Calculated properties

Compound & System & Theory & Remark & Classical electron trapping barrier from configuration-coordinate potential energy curves, defect charge -3 before capture [eV] & Activation barrier for capture of an electron at charge -3, Marcus model [eV] \\
\hline
m-hafnium dioxide & carbon interstitial defect, net spin 1 μB at charge -3 and 0 μB at charge -4, in a metastable form at charge -4 & HISS & one charge is never the lowest (negative U); the same atoms are lower as another defect; such barriers missed their lab check, and real ones can be far lower & 0.00 & 0.00 \\